First-principles data

compound & space group & system & functional & remark & highest zone-center phonon [cm-1] \\
\hline
In3AlSbPAs2 & Cm & - & PBEsol & without LO-TO splitting & 361 \\
rhombohedral Sc2YAl2N5 & No. 160 & +3% biaxial strain in the (0001) plane, other dimensions held & HSE06 & without LO-TO splitting & 690 \\